Calculated properties

RPBE gives lattice diffusion of Re in Rh (remark: the same calculation in r2SCAN missed its lab check; not relaxed in its magnetic state) a sum of migration energy and any defect formation energy of 4.20 eV. PBEsol predicts that grain boundary diffusion of Zr along the Σ5 (210)[001] symmetric tilt grain boundary in fcc Cu (remark: the same calculation in r2SCAN missed its lab check) has a total activation energy for diffusion along [001] of 1.77 eV and a total activation energy for diffusion along [1-20] of 2.05 eV. RPBE predicts that Hf diffusion along the Σ7 (21-30)[0001] symmetric tilt grain boundary in hcp Ru (remark: the same calculation in r2SCAN missed its lab check) has a total activation energy for diffusion along [4-510] of 4.68 eV. r2SCAN predicts that Si diffusion along the Σ5 (001) twist grain boundary in fcc Ir (remark: this method missed its lab check) has a total activation energy for diffusion along [310] of 2.15 eV and a total activation energy for diffusion along [-130] of 2.15 eV.